Computed values

1. TaVMoC2 (R3m): DFT (LDA) N(E) within ~0.2 eV of E_F 0.626 states/eV per atom
2. C15 LaPt2 (Fd-3m): DFT-r2SCAN N(E) within ~0.2 eV of E_F 0.353 states/eV per atom